Calculated properties

At the WC level, the (010) surface of Cs2SnHg2Te4 (C2/m) (7.0 Å film) shows an ionisation energy of 3.74 eV. According to r2SCAN+D3(BJ), an arsenic-on-selenium substitution (site 2 of 4) in Mo3Se8Ti (P-6m2) (1 out of 24) has a lattice parameter a of 3.348 Å, a lattice constant c of 25.59 Å, an average of the 3 shortest interatomic distances from the doping site of 2.525 Å and a per-atom volume change ΔV/V0 of -0.584 %. According to r2SCAN, Al3Fe4Ge (P4/mmm) (remark: doubtful: the cells may be in different spin or electronic states, so their differences needn't come from the stated change) has a near-Fermi-level density of states (DOS, window half-width ≈ 0.4 eV) of 0.888 states/eV per atom, a degree of spin polarisation around EF of -49.80 % and a highest spin magnetic moment among all atomic sites of 1.012 μ_B. According to r2SCAN+D3(BJ), a phosphorus-on-selenium substitution (site 1 of 4) in 6R-Se2Ta (1 out of 16) (remark: doubtful: the cells may differ in a second way, such as a distortion that only some of them made, so their differences needn't come from the stated change) has a near-Fermi-level density of states (DOS, window half-width ≈ 0.4 eV) of 0.488 states/eV per atom. At the r2SCAN level, a neutral Cd-on-S antisite (site 1 of 4) in Cd4SnS4Se (R3m) (30-atom cell) shows a near-Fermi-level density of states (DOS, window half-width ≈ 0.4 eV) of 0.203 states/eV per atom. At the PBEsol level, a neutral Rh vacancy in Mg2RhAu (P4/mmm) (32-atom cell, from the pure elements) shows a formation energy of 1.31 eV. According to PBEsol, the (110) surface of KSrRhH6 (F-43m) (5.4 Å film) has an EA of 1.50 eV. At the r2SCAN level, the NPtV3 (100) surface (C2/m) (film thickness 8.8 Å) shows a surface energy γ of 2.67 J m-2. According to HSE06, the AgI2Tl (101) surface (I4/mcm) (film thickness 11.1 Å) has a calculated E_gap of 2.96 eV. At the r2SCAN level, the TaTi2Zn (110) surface (P4/mmm) (film thickness 6.8 Å) shows a mean NN distance of 2.723 Å, a geometric slab thickness excluding atomic radii of 4.480 Å and a shortest nearest-neighbor distance of 2.705 Å. At the r2SCAN level, Al6Cu3Ni (P3m1) shows a lattice parameter a of 4.089 Å and a lattice constant c of 9.831 Å. At the OFR2 level, AsCr2 (P4/nmm) (remark: doubtful) shows a total magnetic moment per atom of 0.21 μB per atom. At the HSE06 level, a phosphorus-on-oxygen substitution (site 1 of 3) in α-B3LaO6 (1 out of 36) shows a lattice parameter a of 10.26 Å, a cell parameter along the b axis of 8.201 Å, a lattice constant c of 6.782 Å, an average of the 2 shortest interatomic distances from the doping site of 1.928 Å and a per-atom volume change ΔV/V0 of 4.367 %. At the PBEsol level, a tin-on-indium substitution (site 5 of 5) in Al2As4In5N3 (R3m) (1 out of 15) shows a substitution energy of 0.15 eV. At the r2SCAN level, Sn substituting for S in rock-salt CdS (Fm-3m) (1 in 16) (remark: doubtful) shows a total spin magnetic moment of the cell of 2.001 μ_B and a highest spin magnetic moment among all atomic sites of 0.478 μ_B. At the r2SCAN+D4 level, a selenium-on-chlorine substitution in ClN5S5 (C2/c) (1 out of 4) shows a total spin magnetic moment of the cell of 1 μ_B and a highest spin magnetic moment among all atomic sites of 0.595 μ_B.